Simulation summary

- La2Y4Sn3O2 (I4/mmm), neutral O vacancy, 33-atom cell, from the pure elements: DFT-r2SCAN defect formation energy 6.9 eV
- spinel Yb₂FeS₄, neutral Fe vacancy defect, 28-atom cell: DFT-PBEsol mean outward shift of the defect site's first shell of neighbours 0.170 Å, largest shift of a host atom 0.172 Å
- (110) tetragonal FeAlO₄ surface (I4₁md, No. 109), 8.7 Å film: PET-OMat-S (machine-learned potential) (remark: not the ground state) surface energy 0.7 J/m2
- (112̄0) rhombohedral RbDyO₂ surface (R3̄m, No. 166), 3.5 Å film: DFT-PBEsol ionization energy 2.1 eV
- (001) orthorhombic BaCdO₂ surface (Pnma, No. 62), 11.9 Å film: SevenNet-l3i5 (machine-learned potential) surface energy 0.7 J/m2
- Co2CuAl4 (I4/mmm): PBEsol+DMFT largest lasting moment of a d shell in the paramagnet 0.275 μB, largest instantaneous moment of a d shell 1.370 μB, mass enhancement of the quasiparticles 1.403
- (010) monoclinic CdSn₅Se₆ surface (C2/m, No. 12), 18.8 Å film: DFT-r2SCAN mean distance to the nearest neighbour 2.842 Å, distance between the film's outermost nuclei 16.69 Å, shortest distance between two atoms 2.747 Å
- (0001) rhombohedral Ba₄Au₃ surface (R3̄m, No. 166), 9.1 Å film: SCAN+rVV10 density of states within about 0.2 eV of the Fermi level 1.085 states/eV per atom
- rhombohedral YInSe₂ (R3m, No. 160): DFT (LDA) calculated smallest direct gap 1.553 eV
- orthorhombic WP₂, Pb atom occupying a W lattice site, 1 in 12: DFT-PBEsol density of states within about 0.4 eV of the Fermi level 0.271 states/eV per atom
- CuSiO3 (Pmma): HSE06+D3(BJ) (remark: not the ground state) calculated gap between filled and empty levels 3.820 eV, largest spin moment on one atom 0.777 μB
- monoclinic CoAg₃TiAl₃ (P2, No. 3): MACE-MPA-0 (machine-learned potential) elastic Debye temperature 232.1 K
- orthorhombic Gd₂S₃ (Pnma, No. 62): DFT-HSE06 (remark: doubtful: it includes the strain energy of another functional's geometry) energy of formation -2.3 eV/atom
- ZrNb2N3 (R32), neutral Nb vacancy (site 2 of 2), 48-atom cell: DFT-HSE06 density of states within about 0.4 eV of the Fermi level 0.248 states/eV per atom
- MgOsO4 (Cmmm), (010) surface, 16.2 Å film: r2SCAN+D3(BJ) calculated band gap 0.0 eV
- (101) tetragonal W₃Cr₂ surface (P4/mmm, No. 123), 11.9 Å film: DFT-r2SCAN surface energy 3.5 J/m2
- hexagonal LaPtPdIn (P6̄m2, No. 187), Ni atom occupying a Pt lattice site, 1 in 8: DFT-r2SCAN substitution energy 1.5 eV
- (101̄0) rhombohedral IrCo₂NiGa₄ surface (R3̄m, No. 166), 4.7 Å film: HSEsol density of states within about 0.2 eV of the Fermi level 0.230 states/eV per atom, spin polarisation near the Fermi level 12.11 %, largest spin moment on one atom 1.958 μB
- trigonal Sn₂PtSe₆ (P3̄1m, No. 162), 2D form, 4 layers: DFT-HSE06 calculated band gap 1.8 eV
- In5As2Sb3 (Cm): DFT (LDA) (remark: doubtful: it includes the strain energy of another functional's geometry) energy of formation -0.1 eV/atom
- trigonal CaAlSiH (P3m1, No. 156): DFT-PBEsol volume 17 Å³/atom
- (100) tetragonal Cs₂RhF₄Cl₂ surface (I4/mmm, No. 139), 13.8 Å film: SevenNet-l3i5 (machine-learned potential) surface energy 0.1 J/m2
- In5N2P2Sb (I-4m2), (100) surface, 3.9 Å film: HISS (remark: doubtful: the gap is so narrow that the bands may be crossed or inverted) calculated smallest direct gap 0.051 eV
- monoclinic Tl₂Pb₂Se₃ (C2/m, No. 12): DFT-HSE06 shortest distance between two atoms 2.786 Å
- monoclinic K₂LiBP₂ (C2/m, No. 12): SOGGA hole mass (harmonic mean over directions) 0.765 m_e
- (100) tetragonal Pt₂AuGa₂ surface (P4/mbm, No. 127), 3.7 Å film: DFT (LDA) (remark: doubtful: it includes the strain energy of another functional's geometry) surface energy 1.9 J/m2
- cubic Rh₇Ga (Fm3̄m, No. 225): DFT-HSE06 density of states within about 0.4 eV of the Fermi level 0.643 states/eV per atom
- beta′-Mg₉Si₅: MACE-MPA-0 (machine-learned potential) energy of formation 0.0 eV/atom
- monoclinic IrInO₄ (P2/c, No. 13), neutral In antisite on the Ir site, 24-atom cell: DFT-PBEsol density of states within about 0.4 eV of the Fermi level 0.573 states/eV per atom
- HfFe2Ge (Fm-3m), neutral Fe vacancy, 32-atom cell, from the pure elements: PET-OMat-S (machine-learned potential) defect formation energy 0.3 eV
- tetragonal SrMgZnGa₂ (I4̄m2, No. 119), Li atom occupying a Ga lattice site, 1 in 10: DFT-HSE06 density of states within about 0.4 eV of the Fermi level 0.395 states/eV per atom
- orthorhombic Mg₃Zn₅S₃O₂SeTe₂ (Pmm2, No. 25): MS0 (remark: doubtful: it includes the strain energy of another functional's geometry) energy of formation -1.0 eV/atom